Simulation summary

* bare AlN(10-10), Cl atom (in Cl3Si; bonded to Si, and to Al of the surface) of reacted SiCl4 (split into Cl3Si (on Al and N) and Cl (on Al)), coverage 1.08 per nm²: r2SCAN ΔSCF on r2SCAN+rVV10 geometries (remark: not checked against measurements; other products may be lower) Cl 2p3/2 core-level shift (CLS) from the line of Cl bound to Si in gas-phase SiCl4 -1.22 eV, Cl 2p3/2 initial-state shift vs. Si-bound Cl in SiCl4(g) 0.30 eV, final-state effect on the Cl 2p3/2 core-electron binding energy shift from Cl bonded to Si in gaseous SiCl4 -1.52 eV
* bare, unpassivated (-111) surface of the monoclinic polymorph of HfO2, Cl atom (bonded to Zr, and to Hf of the surface; one of 2 alike) of intact adsorbed ZrCl4, coverage 0.76 per nm²: r2SCAN ΔSCF on r2SCAN+rVV10 geometries (remark: not checked against measurements; partly dissociated, with a bond stretched by over 18%) Cl 2p3/2 core-level shift (CLS) from the line of Cl bound to Zr in gas-phase ZrCl4 -2.24 eV, Cl 2p3/2 initial-state shift vs. Zr-bound Cl in ZrCl4(g) -1.06 eV, final-state effect on the Cl 2p3/2 core-electron binding energy shift from Cl bonded to Zr in gaseous ZrCl4 -1.18 eV
* clean NiAl(110), Cl atom (bonded to Al and 2 Ni of the surface) of reacted SnCl4 (split into Cl3Sn (on Al and Ni) and Cl (on Al and Ni)), coverage 1.08 per nm²: PBEsol ΔSCF on r2SCAN+rVV10 geometries (remark: not checked against measurements; other products may be lower) chemical shift of the chlorine 2p3/2 binding energy relative to chlorine bonded to tin in SnCl4 vapour, corrected by adding the work function of the adsorbate-free surface -2.49 eV
* clean RuAl(110), Cl atom (bonded to W, and to Al and Ru of the surface) of intact adsorbed WOCl4, coverage 1.00 per nm²: RPBE ΔSCF on r2SCAN+rVV10 geometries (remark: not checked against measurements; at best metastable, as a reacted form is lower) chemical shift of the chlorine 2p3/2 binding energy relative to chlorine bonded to tungsten in WOCl4 vapour, corrected by adding the work function of the adsorbate-free surface -2.74 eV
* clean InP(110), Cl atom (bonded to In of the surface) of the adsorbed product of the step MoO2Cl2 → MoO2Cl* + Cl*, coverage 0.68 per nm²: r2SCAN ΔSCF on r2SCAN+rVV10 geometries (remark: not checked against measurements; the product may have lower forms) Cl 2p3/2 core-level shift (CLS) from the line of Cl bound to Mo in gas-phase MoO2Cl2 -3.91 eV, Cl 2p3/2 initial-state shift vs. Mo-bound Cl in MoO2Cl2(g) -2.16 eV, final-state effect on the Cl 2p3/2 core-electron binding energy shift from Cl bonded to Mo in gaseous MoO2Cl2 -1.75 eV
* adsorbate-free Mo (110) facet, Cl atom (in Cl3MoO; bonded to Mo, and to 2 Mo of the surface; one of 2 alike) of the adsorbed product of the step MoOCl4 → MoOCl3* + Cl*, coverage 0.89 per nm²: RPBE ΔSCF on r2SCAN+rVV10 geometries (remark: not checked against measurements; the product may have lower forms) chemical shift of the chlorine 2p3/2 binding energy relative to chlorine bonded to molybdenum in MoOCl4 vapour, corrected by adding the work function of the adsorbate-free surface -2.04 eV
* amorphous InGaZnO4 surface at a coverage of 6.9 OH per nm², Cl atom (bonded to B, and to Zn of the surface) of intact adsorbed BCl3, coverage 0.86 per nm²: HSE06 ΔSCF on r2SCAN+rVV10 geometries (remark: not checked against measurements; one small patch, and a learned potential made the glass; the surface is metastable, as it has a lower form; a bond of the surface opens) Cl 2p3/2 core-level shift (CLS) from the line of Cl bound to B in gas-phase BCl3 -2.86 eV
* SiO2 (amorphous, 4.1 surface F per nm²), Cl atom (in Cl3MoO; bonded to Mo; one of 3 alike) of reacted MoOCl4 (split into Cl3MoO (on O) and Cl (on Si)), coverage 0.69 per nm²: r2SCAN ΔSCF on r2SCAN+rVV10 geometries (remark: not checked against measurements; one small patch, and a learned potential made the glass; the surface is metastable, as it has a lower form; other products may be lower) Cl 2p3/2 core-level shift (CLS) from the line of Cl bound to Mo in gas-phase MoOCl4 -0.56 eV, Cl 2p3/2 initial-state shift vs. Mo-bound Cl in MoOCl4(g) 0.04 eV, final-state effect on the Cl 2p3/2 core-electron binding energy shift from Cl bonded to Mo in gaseous MoOCl4 -0.60 eV
* adsorbate-free W (110) facet, Cl atom (bonded to 3 W of the surface) of the adsorbed product of the step MoOCl4 → MoOCl3* + Cl*, coverage 0.88 per nm²: PBEsol ΔSCF on r2SCAN+rVV10 geometries (remark: not checked against measurements; not fully relaxed in its magnetic state; the product may have lower forms) chemical shift of the chlorine 2p3/2 binding energy relative to chlorine bonded to molybdenum in MoOCl4 vapour, corrected by adding the work function of the adsorbate-free surface -1.27 eV
* adsorbate-free Cu (111) facet, Cl atom (in C3H7Cl2Si; bonded to Si) of reacted Si(nPr)Cl3 (split into C3H7Cl2Si (on Cu) and Cl (on Cu)), coverage 1.14 per nm²: RPBE ΔSCF on r2SCAN+rVV10 geometries (remark: not checked against measurements; other products may be lower) core-level Cl 2p3/2 binding-energy shift (relative to Cl bonded to Si in gaseous Si(nPr)Cl3, after adding the adsorbate-free surface's work function) -2.48 eV
* Si-terminated bare CoSi2(111) surface (outermost trilayer Si-Co-Si), Cl atom (in Cl2W; bonded to W) of reacted WCl5 (split into Cl2W (on Co and Si), 2 × Cl (on Si) and Cl (on Co and Si)), coverage 0.91 per nm²: RPBE ΔSCF on r2SCAN+rVV10 geometries (remark: not checked against measurements; other products may be lower) chemical shift of the chlorine 2p3/2 binding energy relative to chlorine bonded to hydrogen in HCl vapour, corrected by adding the work function of the adsorbate-free surface -4.29 eV
* adsorbate-free Ru (0001) facet, Cl atom (bonded to Si, and to Ru of the surface; one of 2 alike) of intact adsorbed Si(nPr)Cl3, coverage 0.99 per nm²: RPBE ΔSCF on r2SCAN+rVV10 geometries (remark: not checked against measurements; at best metastable, as a reacted form is lower) core-level Cl 2p3/2 binding-energy shift (relative to Cl bonded to Si in gaseous Si(nPr)Cl3, after adding the adsorbate-free surface's work function) -0.87 eV